| Crystal | Symmetry | Case | Method | Remark | Result |
|---|---|---|---|---|---|
| AuSi | P6_3/mmc, hexagonal | - | optB88-vdW | - | θ_D from the mean sound velocity 156.7 K |
| Al5PAs2Sb2 | I-4m2 | on the lattice of Ga5PAs2Sb2 | PBEsol | - | θ_D from the mean sound velocity 347.8 K |
| CrPtF6 | P-1, triclinic | - | SevenNet-0 (machine-learned potential) | doubtful | θ_D from the mean sound velocity 270.5 K |
| ordered Mg0.4Hg0.4Zn0.2Se | Imm2, orthorhombic | same cell size and shape as Mg2Cd2ZnSe5 | PBEsol | - | θ_D from the mean sound velocity 186.7 K |
| Pd2AsTe | P-6m2, hexagonal | - | HSE06 | - | θ_D from the mean sound velocity 182.8 K |
| BiSbO4 | I41/amd | - | r²SCAN | - | θ_D from the mean sound velocity 309.0 K |
| Cu8Sn3 | C2/m, monoclinic | - | r²SCAN | - | θ_D from the mean sound velocity 215.6 K |
| TaB2 | P6/mmm, hexagonal | same cell size and shape as CrB2 | PBEsol | - | θ_D from the mean sound velocity 877.7 K |
| ordered Cs0.5K0.5PbAs | P3m1, trigonal | - | r²SCAN | - | θ_D from the mean sound velocity 154.0 K |
| Li3NbSeTe3 | R3m, rhombohedral | - | r²SCAN | - | θ_D from the mean sound velocity 118.3 K |
| Cr2As | Fm-3m | - | PET-OMat-S (machine-learned potential) | not the ground state | θ_D from the mean sound velocity 374.9 K |
| Ni4HfSi3 | Cmm2, orthorhombic | - | PBEsol | - | θ_D from the mean sound velocity 304.5 K |
| Sc2TiIn | P4/mmm, tetragonal | same cell size and shape as Sc2ZrIn | PBEsol | - | θ_D from the mean sound velocity 322.0 K |
| PdO2F | C2221 | - | r²SCAN | - | θ_D from the mean sound velocity 325.4 K |
| GaBSbAs | Pmm2, orthorhombic | - | PET-MAD-S 1.6 (machine-learned potential) | - | θ_D from the mean sound velocity 373.9 K |
| CsBe2I5 | C2 | - | GAM | - | θ_D from the mean sound velocity 108.7 K |
| BaSrPb | P4/nmm, tetragonal | - | HISS | - | θ_D from the mean sound velocity 147.4 K |
| USb | P63/mmc | started as NiAs type | PET-OMat-S (machine-learned potential) | - | θ_D from the mean sound velocity 172.2 K |
| In4BPAs4 | Imm2, orthorhombic | - | SevenNet-0 (machine-learned potential) | - | θ_D from the mean sound velocity 198.8 K |
| ordered W0.5Mo0.5CrC | Pm, monoclinic | - | PBEsol | - | θ_D from the mean sound velocity 594.2 K |
| Hf3Nb3Pt2 | Pmm2, orthorhombic | same cell size and shape as Ta3Nb3Pt2 | r²SCAN | - | θ_D from the mean sound velocity 347.0 K |
| Sr2AsI | R-3m, rhombohedral | - | PBEsol | - | θ_D from the mean sound velocity 202.6 K |
| ordered Ba0.25Ca0.75O | Pm-3m, cubic | same cell size and shape as SrCa3O4 | r²SCAN | - | θ_D from the mean sound velocity 532.3 K |
| Ti2Cu3Ru | Cmmm | - | PBEsol | - | θ_D from the mean sound velocity 379.7 K |
| RuPd4NiSi3 | Amm2 | - | PBEsol | - | θ_D from the mean sound velocity 305.6 K |
| Pd2AuIn | P4/mmm, tetragonal | - | PBEsol | - | θ_D from the mean sound velocity 284.5 K |
| ordered BeSiP1.5As0.5 | C2, monoclinic | - | PBEsol | - | θ_D from the mean sound velocity 608.4 K; reciprocal of the direction-averaged inverse hole effective mass 0.312 m_0 |
| CrAg3 | Pm-3m | - | r²SCAN | - | θ_D from the mean sound velocity 244.9 K |
| ordered Mg0.4Cd0.6S0.6Te0.4 | R3m, rhombohedral | - | r²SCAN | - | θ_D from the mean sound velocity 212.3 K |
| Ba3ZnAlSn2 | Imm2, orthorhombic | - | PBEsol | - | θ_D from the mean sound velocity 184.5 K |
| CdSnTe2 | P4/mmm, tetragonal | same cell size and shape as PbSnTe2 | r²SCAN | - | θ_D from the mean sound velocity 178.7 K |
| Hf2SnO | Cc, monoclinic | - | HSE06 | - | θ_D from the mean sound velocity 274.4 K |